crystal; space group; case; method; result
Ba2NiPdO5; C2/m; -; r2SCAN+U; ΔHf -1.9 eV atom⁻¹
gamma-MoC; P-6m2; (10-11) surface; r²SCAN; specific surface energy 3.5 J m⁻²
MgAuInS2; C2/m; -; r2SCAN+rVV10; "density 6.66 g/cm^3; energy relative to the most stable decomposition products 50 meV/atom; cohesive energy Ec 3.82 eV atom⁻¹; density of states at the Fermi level 0.09 per eV per atom"
MnAu6Zn; C2/m; -; r²SCAN; calculated Eg 0.0 eV
CuInAsO5; P42/m; -; r2SCAN+rVV10; "density 6.27 g/cm^3; energy relative to the most stable decomposition products 91 meV/atom; cohesive energy Ec 4.37 eV atom⁻¹"
BiSi2Se6; P-1; -; r²SCAN; ΔHf -0.5 eV atom⁻¹
ScPS4; P21/c; -; HSE; calculated Eg 3.2 eV
MnScN2; P3m1; -; r²SCAN; ΔHf -1.1 eV atom⁻¹